Within LDA, cesium mercury lead sulfide (Cs$_{2}$HgPbS$_{4}$) [C2, #5] is found to have a calculated min. direct gap of 1.034 eV. WPt$_{3}$Cu$_{2}$ intermetallic [P4/mmm, #123] was studied in rVV10, where its electronic DOS in a window of about ±0.2 eV centered on the Fermi energy equals 0.615 states/eV per atom. Within HSE06, Sc2HfAlN [P4/mmm] is found to have a calculated E$_{g}$ of 0.00 eV. Within PET-OMAD-S (machine-learned potential), tetragonal WO3 [P4/ncc] (+3% uniaxial strain along [110]) is found to have a strain energy of 10.05 meV per atom and a tension-positive uniaxial stress of 9.236 GPa.